Computed values

PBEsol+SOC predicts that Zn2VSe2S2 (space group P-4) (2 + 2 superlattice) has a density of states within about 0.4 eV of the Fermi energy of 0.319 states/eV per atom, a highest spin moment of any atom of 1.060 Bohr magnetons and a largest single-atom μ_orb (magnitude) of 0.017 Bohr magnetons.
SevenNet-l3i5 (machine-learned potential) predicts that orthorhombic Au₂V (space group Immm, orthorhombic) (remark: doubtful: it relaxed to a cell whose proportions differ from the given one's by over 8%) has a bulk elastic modulus of 142 GPa.
DFT-PBEsol predicts that orthorhombic PtW (space group Pmma, orthorhombic) has a ΔHf of -0.3 eV atom⁻¹.
DFT-PBEsol predicts that monoclinic AuCsSeS (space group P2/m, monoclinic) (SL with (m, n) = (4, 4)) has a ΔHf of -0.6 eV atom⁻¹.
DFT-PBEsol predicts that orthorhombic Ir₅Co₅W₂ (space group Pmmm, orthorhombic) (SL with (m, n) = (1, 1)) has a ΔHf of -0.1 eV atom⁻¹.
PET-OMat-S (machine-learned potential) gives InBAl4P2Sb4 (space group Pmm2) (1 + 1 superlattice) a cell volume per atom of 26 Å^3/atom.
DFT-PBEsol predicts that tetragonal InAuGeSe₂S₂ (space group P4̄, tetragonal) (SL with (m, n) = (2, 2)) has a ΔHf of -0.3 eV atom⁻¹.
SevenNet-0 (machine-learned potential) predicts that Y8ON (space group C2) (1 + 1 superlattice) has a cell volume per atom of 31 Å^3/atom.
SevenNet-l3i5 (machine-learned potential) gives cubic FeCu₃S₄ (space group P4̄3m, cubic) a modulus of rigidity (Hill average) of 11.38 GPa, a Young's modulus (Voigt–Reuss–Hill average) of 30.69 GPa, an elastic tensor component C11 of 52.08 GPa, an elastic tensor component C12 of 24.39 GPa, an elastic tensor component C44 of 9.98 GPa and a max. Γ phonon freq. (computed cell) of 391.3 cm⁻¹.
PET-OMat-S (machine-learned potential) predicts that rhombohedral BiInCdSe (space group R3m, rhombohedral) has a cell volume per atom of 35 Å^3/atom.
DFT-HSE06 gives tetragonal Nb₂HfN (space group P4/nmm, tetragonal) a density of states within about 0.4 eV of the Fermi energy of 0.606 states/eV per atom.
HSE06+D3(BJ) predicts that Zr2Sn2S5Se2Te (space group P3m1) (4 + 4 superlattice) (remark: doubtful: it includes the strain energy of another functional's geometry) has a ΔHf of -1.0 eV atom⁻¹.